SrGaIrO₅ (space group C2/c) by r²SCAN => density-of-states mass of conduction electrons 12 m₀, conduction band effective density of states Nc at 300 K 9.9e+20 per cm³, E(next same-spin CB) − E(lowest CB) 0.00 eV, effective mass (holes) 2.2 m₀, hole DOS mass mdh 8.4 m₀, effective density of states for holes at T = 300 K 6.1e+20 per cm³